When a neutral Sb-on-Pd antisite defect (SbPd) (site 2 of 3) in Pd5Cu2Sb (space group Fmmm, no. 69) (32 atoms per supercell, pure elements as reference) is calculated with GGA-PBEsol, the defect formation enthalpy ΔHf is 0.24 eV.
We ran HSE on a vanadium substitutional on Si in chalcopyrite ZnSiAs2 (site fraction 1/8) (remark: doubtful) and found that its theoretical largest spacing between adjacent energy levels near the Fermi level is 0.829 eV. When undoped ZnSiAs2 (chalcopyrite, I-42d) is measured, the band gap is 1.7 eV (300 K, direct).